Calculated properties

Task: estimate the RPBE result for a (010) slab of CoNiSi2 (space group Pmn2_1) (10.3 Å film).
Answer: calculated Eg 0.00 eV